First-principles data

Task: estimate the rVV10 result for GaInSe2 (R3m, no. 160) (pressurized to 4 GPa).
Answer: volume per atom 25.4 Å³ per atom

Task: estimate the PBE result for Hf2NbMoSi4 (Pmmm).
Answer: volume per atom 16.4 Å³ per atom

Task: estimate the PBE result for MoTaHfC3 (C2, no. 5).
Answer: computed band gap 0.00 eV

Task: estimate the CHGNet 0.3.0 (machine-learned potential) result for a two-dimensional (2D) nanosheet of Bi3SbTe6 (-2.4% uniaxial strain along the shortest lattice vector).
Answer: strain-induced change in total energy 0.794 meV/atom and uniaxial membrane stress (negative in compression) -0.303 N/m

Q: What does PBE give for Ge2BiSbTe5 (P1, no. 1) (P1 chemical order, 44% hetero-pairs) (remark: doubtful: it includes the strain energy of another functional's geometry)?
A: The enthalpy of formation is -0.08 eV per atom.

Task: estimate the vdW-DF2 result for PtHg2 (P4/mmm) (-3% uniaxial strain along [110]).
Answer: density of states N(E) averaged over approximately E_F ± 0.2 eV 0.312 states/eV per atom, strain-induced change in total energy 2.078 meV/atom and axial stress under uniaxial loading (tensile positive) -0.801 GPa

Q: What does LDA give for LuIn2Bi2As (P-6m2) (at 1 GPa)?
A: The computed band gap is 0.00 eV.

Q: What does PBE give for In8AgCuMn2 (P422, no. 89)?
A: The D_calc is 7.797 g/cm³, the average distance from each atom to its closest neighbor is 2.822 Å, the a is 6.681 Å, the unit cell dimension c is 5.725 Å and the mean distance between the silver site and the 10 closest atoms is 2.904 Å.

Task: estimate the PW91 result for In2Li2SSe3 (C2, no. 5).
Answer: m_e* 0.23 m₀

Task: estimate the PET-OMat-S (machine-learned potential) result for TaW2Nb (F-43m) (remark: without LO-TO splitting).
Answer: highest phonon wavenumber at q = 0 (without LO–TO splitting) 224 cm⁻¹

Q: What does PBEsol give for In5AlP4As2 (Cm) (remark: doubtful)?
A: The average ε_∞ is 11.73 and the n_∞ (orientational average) is 3.425.

Q: What does SevenNet-l3i5+D3(BJ) (machine-learned potential) give for Y6ScInN8 (C2/m) (+1.8% shear strain between [001] and [010])?
A: The strain-induced change in total energy is 1.408 meV/atom and the τ_shear is 1.804 GPa.

Task: estimate the PBEsol result for ZnLiPO4 (I-4, no. 82).
Answer: D_calc 3.346 g/cm³, average distance from each atom to its closest neighbor 1.673 Å, a 4.728 Å, unit cell dimension c 7.427 Å and mean distance between the zinc site and the 4 closest atoms 1.962 Å

Task: estimate the PBE result for a two-dimensional (2D) nanosheet of VHfS4 (biaxially strained in plane by +4%).
Answer: density of states N(E) averaged over approximately E_F ± 0.2 eV 0.593 states/eV per atom, degree of spin polarisation around E_F 99.35 %, highest spin magnetic moment among all atomic sites 1.114 μ_B, strain-induced change in total energy 27.75 meV/atom and mean in-plane 2D stress (positive = tensile) 2.997 N/m

Q: What does rev-vdW-DF2 give for SnPbO2 (Pma2, no. 28) ((001)-plane biaxial strain: +2%)?
A: The volume per atom is 19.4 Å³ per atom.

Q: What does PBE give for ZrNb5C6 (R32) (at 3 GPa)?
A: The volume per atom is 11.8 Å³ per atom.